[PBE0-D3(BJ)//ωB97X-D3(BJ)] gaseous Ta(NtBu)(NEtMe)2, name: (tert-butylimido)bis(ethylmethylamido)tantalum (remark: not checked against measurements): vertical ionization energy = 6.26 eV, adiabatic ionisation energy to the rearranged cation = 5.54 eV, electron affinity at the fixed neutral geometry = 0.32 eV, EA (adiabatic) = 0.43 eV, vertical electron detachment energy of the anion = 0.45 eV
[rev-vdW-DF2] Ru(CH3C(CH2)C(CH2)CH2)* → Ru* + CH3C(CH2)C(CH2)CH2* on Ru(10-15) (remark: this method puts whole depositions too far uphill): reaction energy at infinite separation of the adsorbed species = 0.20 eV
[ωB97X-D3(BJ)] the transition state of the gas-phase silylation TiI4 + SiH4 → Ti(SiH3)I3 + HI, singlet path: imaginary frequency magnitude = 448 cm⁻¹, q_Hirshfeld (first reactant fragment) = 0.00 e
[rev-vdW-DF2] O atom adsorbed on the Rh(111) surface (remark: this method missed its lab check): formation energy relative to H2O(g) and H2(g) = 0.21 eV
[DFT (PBEsol)] amorphous SiO2 with a surface OH density of 4.1 nm⁻², band of the rock of CH3 bonded to C (mixed with the C-C stretch of CH3 bonded to C; the higher in wavenumber of 2 such; 2 modes per cell) at the reacting site after the step O-H* + O-Hf(NEtMe)3* → (O)2Hf(NEtMe)2* + HNEtMe (earlier: Hf(NEtMe)4 binds at O-H and loses NEtMe as HNEtMe), cell area 1.5 nm² (remark: not checked against measurements; one small patch, and a learned potential made the glass; the product may have lower forms; rough, from few k-points): infrared band strength per cell, summed over the two in-plane axes = 4.0 km/mol
[transition-state theory on ωB97M(2)//PBE0-D3(BJ) with Lindemann falloff] gas-phase reaction AlH2(dmap) → AlH(CH3N(CH2)CH2CH(CH3)O) + H2, dmap: 1-dimethylamino-2-propoxide (remark: the same calculation in ωB97M-V missed its lab check on main-group rates): log10 of the rate constant in s⁻¹ at 300 °C in 100 Pa of N2 = -8.6
[ωB97M-V//ωB97X-D3(BJ)] gas-phase dissociative electron attachment e⁻ + AlMe2(CH2Ph) → AlMe(CH2Ph) + CH3⁻ (remark: not checked against measurements): thermochemical threshold at 0 K = 3.59 eV
[r2SCAN+rVV10//rev-vdW-DF2] atomic H adsorbed on Si-terminated C54-TiSi2(111) precovered with 3.7 N(CH3)2 per nm², surface cell area 1.36 nm² (remark: the same calculation in rev-vdW-DF2 missed its lab check on clean surfaces): formation energy with H2(g) as the reference state = -0.46 eV, ΔE_ads relative to the clean surface (positive = weaker adsorption) = -0.15 eV
[PBEsol on rescaled r2SCAN geometries] W (Im-3m), free-standing 4.04 nm thick (110) film, 18 atomic layers (remark: not checked against measurements): E − E_bulk per atom at 0 K = 0.175 eV atom⁻¹, effective surface energy γ_eff at 0 K (excess energy per nominal area) = 3.58 J/m^2
[r2SCAN+rVV10] wurtzite GaN with In on 16.7% of the cation sites, (0001) film at +3% biaxial strain, one quasi-random Ga40In8N48 cell: mass density = 6.087 g/cc, effective polar phonon frequency perpendicular to the c axis = 492 cm⁻¹, effective polar-mode frequency along the c-axis = 487 cm⁻¹
[PBE0-D3(BJ)/SMD//B3LYP-D4] the aqueous cleavage of the Y-O bond of YCl2(H2O)-OY(OH)2(H2O) (a cluster model of Y2O3) by HF2⁻, 3 further explicit waters, etchant at 1 mol/L, a path on which the metal first binds the new group (remark: this method missed its lab check; the change with temperature is unreliable; the metal has fewer neighbors than in many solids, so may react far more easily than its film; the metal may hold too few waters; ωB97M-V's barriers on metals are below measured ones; forms with a further bridge, which can be much lower, were left out): base-10 logarithm of the per-bond Eyring rate in s⁻¹ at 80 °C and an etchant concentration of 1 mol L⁻¹ = 6.6
[DFT-LDA] wurtzite Al0.67Sc0.33N carrying Ti on the cation sublattice at 4.17% site occupancy and C on the anion sublattice at 4.17% site occupancy, cell relaxed to zero stress, single Al30Sc16Ti2C2N46 SQS, all units switched together via the layered hexagonal phase (remark: not checked against measurements): ferroelectric switching energy barrier = 35.8 meV per formula unit, energy of the polarization-reversed state with respect to the starting state, for a fixed dopant arrangement = 8.6 meV per formula unit, c-axis spontaneous polarization, half the polarization change on switching = 101.6 μC/cm2
[r2SCAN+rVV10 on rev-vdW-DF2 geometries] clean TiN(100), ordered monolayer of the thiol C18H38S (R-SH → RS* + ½ H2, R = octadecyl) (remark: this kind of calculation missed its lab check): grafting density giving the lowest per-molecule energy (of 3.2, 3.74 and 4.48) = 4.48 molecules/nm²
[LAK on r2SCAN geometries] amorphous InGaZnO4 (cooled at 3 K/ps), Ga atom (bonded to 4 O; 3.10 Å from the defect) at an O vacancy (charge 0; the missing O was bonded to 1 In, 1 Ga and 1 Zn; nearest metals In at 1.7 Å, Zn at 2.0 Å, Ga at 2.1 Å, Zn at 2.8 Å and Ga at 3.1 Å) (remark: such values missed their lab check; a learned potential made the glass; it may ionize in a larger cell): ⁷¹Ga C_Q = 32.2 MHz
[RPBE] single W_ad on W-substituted Mo(110) (top-layer W atomic fraction 0.25) (remark: not checked against measurements; the added element's arrangement is assumed): E_d (hopping, easiest direction) = 0.752 eV
[r2SCAN-D4//ωB97X-D3(BJ)] the gas-phase ion-pair formation e⁻ + SbH2Br → SbHBr⁺ + H⁻ + e⁻ (remark: not checked against measurements): thermochemical threshold at 0 K = 10.33 eV